Computed values

| crystal | system | method | remark | result |
|---|---|---|---|---|
| non-crystalline SiO₂ with 4.1 surface OH groups per square nanometer | reaction [C5H9O2]* + HfCl4 → Cl* + [C5H9O2]HfCl3 at a full inhibitor layer of pivalic acid (bound by tBuCOOH + OH* → C5H9O2* + H2O; 2.8 per nm²), less one molecule per cell,, 1.45 nm² cell, gas at 10 Pa | transition-state theory on rev-vdW-DF2//r2SCAN+rVV10 | not checked against measurements; one patch of a glass that a learned potential made; the slab has a lower form; with estimated vibrations | log10 of the net rate per site in s⁻¹ at 150 °C, ignoring competing reactions -6.7; log10 of the net rate per site in s⁻¹ at 250 °C, ignoring competing reactions -5.5; log10 of the net rate per site in s⁻¹ at 350 °C, ignoring competing reactions -4.7 |
| amorphous InGaZnO4 of low density (5.24 g/cm³) | O atom (neighbours Ga at 1.86 Å (which has 4 O), Zn at 1.95 Å (4 O), In at 2.11 Å (5 O)), defect-free, quenched sample 1, 1 eV broadening, energy scale calibrated to ZnO's measured peak | LAK with a full core hole on r2SCAN geometries | not checked against measurements; a learned potential made the glass | absolute height of the 1st of 3 peaks in the oxygen K-edge absorption spectrum 0.96 Mb; cross section at the 2nd of 3 maxima in the O K-edge NEXAFS 0.92 Mb; absolute height of the 3rd of 3 oxygen K-edge absorption peaks 0.38 Mb |